{"compound": "clean TiN(100) with adsorbed WF₆", "system": "coverage 0.86 per nm², intact", "method": "r2SCAN+rVV10", "shortest F(adsorbate)-Ti(surface) bond length [Å]": 2.03, "shortest W(adsorbate)-N(surface) bond length [Å]": 2.06, "largest W-F bond length change, adsorbed minus free molecule [Å]": 0.237}
{"compound": "WF₆ on clean C54-TiSi₂(001)", "system": "coverage 0.64 per nm², intact", "method": "optB88-vdW", "remark": "the thin slab distorts; the surface is metastable, as it has a lower form; at best metastable, as a reacted form is lower in r2SCAN+rVV10", "shortest F(adsorbate)-Ti(surface) bond length [Å]": 1.96}
{"compound": "single F atom on clean rutile-phase TiO₂(110)", "system": "coverage 0.87 per nm²", "method": "r2SCAN+rVV10", "remark": "a self-trapped state could be lower; the gap nearly closes, so it's sensitive to the cell and method", "shortest F(adsorbate)-Ti(surface) bond length [Å]": 1.75}